[DFT-HSE06] wurtzite aluminium nitride, scandium-on-aluminum substitution complexed with a sulfur-on-nitrogen substitution (ScAl–SN), charge 0, spin 1/2, about Cs symmetry, nucleus: Al with 4 N at 1.84 to 1.91 Å, 3.1 Å from the atom with the most spin, mean of 2 alike (remark: the sign means little, as η is near 1): ²⁷Al nuclear quadrupole coupling constant (NQCC) = -3.90 MHz, quadrupole asymmetry parameter = 0.97
[DFT-PBEsol] amorphous InGaZnO4 with 6.9 OH/nm², band of the scissor of SiH2 bonded to two O (one mode per cell) at the reacting site after the step O-H* + O-SiH3* → (O)2SiH2* + H2 (earlier: SiH3(NiPr2) binds at O-H and loses NiPr2 as HNiPr2), cell area 1.2 nm² (remark: not checked against measurements; one small patch, and a learned potential made the glass; the product may have lower forms): IR intensity per cell from the dynamic dipole normal to the surface = 70 km/mol
[r²SCAN+rVV10 on rev-vdW-DF2 geometries] clean Nb(110), ordered monolayer of the thiol C10H5F17S (R-SH → RS* + ½ H2, R = 1H,1H,2H,2H-perfluorodecyl), areal density 3.26 nm⁻², 1-molecule supercell (remark: not checked against measurements): reaction energy per molecule relative to the uncoated surface and gas-phase molecules (negative = favorable) = -3.83 eV, work function of the bare surface = 4.67 eV
[DFT-r2SCAN] Si2N2O (space group Cmc21), Co migration by the interstitial mechanism, path: the lowest for long-range travel along one line, charge +1 (remark: not checked against measurements): activation barrier for hopping = 0.30 eV
[r²SCAN+rVV10//rev-vdW-DF2] reaction Ti(CH3)2Cp2* + H* → Ti(CH3)2(Cp)* + CpH* on Si-terminated C49-TiSi2(021) (axes a < c < b) (remark: the same calculation in rev-vdW-DF2 missed its lab check; the saddle is only one stage's, and another may be higher; the barrier may be far too high, as the path may not begin at the reactant's lowest pose; DFT didn't follow the whole path): E_a relative to separately adsorbed reactants = 2.14 eV
[r²SCAN on r²SCAN+rVV10 geometries] bare zinc-blende ZnS(110), N atom (bonded to 2 C, and to Zn of the surface) of intact adsorbed pyridine, coverage 0.82 × 10¹⁴ cm⁻²: ground-state q_Bader(N) = -1.35 e
[HISS] cubic gallium monophosphide, antisite gallium on the phosphorus sublattice (GaP), μ_tot(q = 0) = 2 μB, μ_tot(q = -1) = 1 μB (remark: the spin is unsure; such values missed their lab check): PL FWHM (0 K, hole capture, initial charge -1) = 0.19 eV
[DFT-HSE06] diamond cubic elemental silicon (space group #227), interstitial silicon complexed with a substitutional germanium impurity (Si_i–Ge_Si), μ_tot(q = +2) = 0 μB, μ_tot(q = +1) = 1 μB (remark: one charge is never the lowest (negative U); such energies were too low in their lab check): vertical defect-to-conduction-band transition energy, initial charge +1 = 0.78 eV, vertical emission energy for radiative hole capture at charge state +1 = 0.36 eV
[DFT-r2SCAN] cobalt monosilicide (space group #198), free-standing (111) slab, 0.76 nm thick,, non-symmetric slab of 12 atomic layers, top terminated by Co at 0.71 Å above the next Si plane, ordered H adsorbate layer at 3 atoms/nm² on that face (remark: magnetic here, unlike the bulk, perhaps spuriously; functionals differ widely on its moments): max. site magnetic moment = 0.85 μB, minimum atomic magnetic moment m_min (negative when opposite to the largest moment) = -0.24 μB, net total of the atom-resolved magnetic moments (25-atom cell) = 5.25 μB
[harmonic transition-state theory on r²SCAN+rVV10//rev-vdW-DF2] the reaction Mo((CH3)3CN)2(N(CH3)2)2* → Mo((CH3)3CN)2(CH3NCH2)(N(CH3)2)* + H* on Mo(321) precovered with 3.0 N(CH3)2 per nm², 1.67 nm² cell (remark: the same calculation in rev-vdW-DF2 missed its lab check on clean surfaces' barriers; the program warned about an electronic state; an adsorbed state may be short-lived; may be too fast, as any rise to the separated fragments isn't counted; further bonds break past the saddle): log10 k_f(200 °C) in s⁻¹ = 4.6, log10 k_f(300 °C) in s⁻¹ = 4.9, log10 k_f(400 °C) in s⁻¹ = 5.0
[G0W0@ωB97X-D3(BJ)//ωB97X-D3(BJ)] gaseous Ti(NEtMe)3, name: tris(ethylmethylamido)titanium (remark: not checked against measurements): negative of the energy of occupied level 13 relative to vacuum, counted from the highest, degenerate levels grouped = 14.3 eV, negative of the energy of occupied level 14 relative to vacuum, counted from the highest, degenerate levels grouped = 14.4 eV, negative of the energy of occupied level 15 relative to vacuum, counted from the highest, degenerate levels grouped = 15.0 eV, negative of the energy of occupied level 16 relative to vacuum, counted from the highest, degenerate levels grouped = 15.4 eV, negative of the energy of occupied level 17 relative to vacuum, counted from the highest, degenerate levels grouped = 15.5 eV, negative of the energy of occupied level 18 relative to vacuum, counted from the highest, degenerate levels grouped = 15.9 eV
[r²SCAN on r²SCAN+rVV10 geometries] α-cristobalite SiO2(101) slab terminated by 2.4 Me3SiO and 2.4 OH groups per nm² of surface, Si atom (in F2Si; bonded to 2 F, and to C and Si of the surface) of reacted SiF2 (turned into CH3F2Si (with CH3 from the slab, on Si)), coverage 0.61 × 10¹⁴ cm⁻² (remark: one of several forms of this termination; other products may be lower): ground-state q_Bader(Si) = 2.05 e, atoms-in-molecules (AIM) charge on Si with the core vacancy present and its charge counted = 1.71 e, screening electrons gained by the adsorbate with the core hole (Bader count, which overstates charge transfer) = 1.09
[r²SCAN ΔSCF on HSE06 geometries] SiO2-covered 4H-SiC(11-20), C atom (bonded to 1 H at 1.10 Å and 3 Si at 1.85 to 1.86 Å; bonded to the added H; 0.7 Å into the 4H-SiC from the interface) at a Si vacancy with added 2 H (charge -1; spin moment 1 μB; 2.1 Å into the 4H-SiC from the interface) in a stack (remark: atoms' shifts narrowly missed their lab check; one small model of the interface; the mean of any spin-split line): C 1s core-level shift relative to the same atom in the defect-free structure = -0.59 eV
[harmonic transition-state theory on optB88-vdW//rev-vdW-DF2] the reaction Rh(C2H4)2(Cp)* → Rh(C2H4)(Cp)* + C2H4* on Rh(111) (remark: the same calculation in rev-vdW-DF2 missed its lab check on barriers; an adsorbate's ring lies on the surface, and has nearly left its metal; a lower path, on which other bonds change too, may exist): log10 of the reverse rate coefficient in s⁻¹ per surface site at 300 °C, for unit coverages of the reacting species = -13.7
[DFT-r2SCAN] amorphous Ga-Zn mixed oxide with a molar Ga-to-Zn ratio of 1:5, Zn atom (bonded to 4 O at 1.94 to 2.05 Å), quenched sample no. 3, free of defects (remark: such values missed their lab check; a learned potential made the glass): ⁶⁷Zn quadrupolar coupling constant C_Q = -14.3 MHz, η (EFG) = 0.75
[harmonic transition-state theory on RPBE//rev-vdW-DF2] the reaction Ru(dmpd)2* → Ru(CH3C(CH)CHC(CH2)CH3)(dmpd)* + H* on Ru(0001) precovered with 10.1 H per nm², 1.59 nm² cell, dmpd: 2,4-dimethylpentadienyl (remark: the search may have missed a lower arrangement of the layer; may be too fast, as any rise to the separated fragments isn't counted; the reactant is unbound in this method, so this means little): log10 k_f(200 °C) in s⁻¹ = 9.5, log10 k_f(300 °C) in s⁻¹ = 10.2, log10 k_f(400 °C) in s⁻¹ = 10.7